{"formula": "cubic Ag3Sn", "sg": "Pm-3m", "case": "point defect Cd_Ag, 1/24 substitution", "xc": "PBEsol", "substitution energy [eV]": 0.0}
{"formula": "ZrRuIn", "sg": "Cmcm", "xc": "PET-OMat-S (machine-learned potential)", "atomic volume [A^3/atom]": 19}
{"formula": "tetragonal Ti2Ni2Ga", "sg": "P4/mbm", "case": "(101) slab, 9.6 Å slab", "xc": "SOGGA", "WF [eV]": 3.6}
{"formula": "triclinic CsRb3Li4Si2O8", "sg": "P1", "xc": "SevenNet-0+D3(BJ) (machine-learned potential)", "atomic volume [A^3/atom]": 15}
{"formula": "tetragonal ThRh2B2C", "sg": "I4/mmm", "case": "point defect S_B, 1/10 substitution", "xc": "HSE06", "D(E) averaged from about 0.4 eV below to about 0.4 eV above E_F [states/eV per atom]": 0.218}
{"formula": "tetragonal V8W", "sg": "I4/mmm", "case": "point defect Mn_V (14-fold site), 1/24 substitution", "xc": "r2SCAN", "D(E) averaged from about 0.4 eV below to about 0.4 eV above E_F [states/eV per atom]": 1.322}
{"formula": "Ga2PSb", "sg": "P1", "case": "neutral Ga vacancy (site 3 of 4), 32-atom cell", "xc": "r2SCAN", "calculated widest band gap in the vicinity of the Fermi level [eV]": 0.286, "calculated HOMO-LUMO energy gap ΔE_HL [eV]": 0.000}
{"formula": "cubic ZrNi4In", "sg": "F-43m", "case": "point defect Au_Ni, 1/16 substitution", "xc": "MACE-MPA-0 (machine-learned potential)", "substitution energy [eV]": 0.4}